## NiPtGeSi (space group P21/m)
PET-OMat-S (machine-learned potential) results
lowest optical phonon frequency at Γ (imaginary shown as negative): 77.24 1/cm

## HgPBr (space group Cm)
PBE+D3(BJ) results
lowest optical phonon frequency at Γ (imaginary shown as negative): 42.09 1/cm

## Hg2Cd2SeTe3 (space group R3m)
PET-OMAD-S (machine-learned potential) results
lowest optical phonon frequency at Γ (imaginary shown as negative): 16.29 1/cm

## Ga3AlAs2Bi2 (space group Cm)
PBE results
lowest optical phonon frequency at Γ (imaginary shown as negative): 31.93 1/cm